Q: What does DFT (PBEsol) give for Li3VO4 (Pmn21) (+1.5% biaxial strain in the (001) plane, other dimensions held)?
A: The avg. NN distance rNN is 1.814 angstrom, the shortest V–X distance (X in the first shell) is 1.715 angstrom and the longest center-to-vertex distance in the V coordination polyhedron is 1.724 angstrom.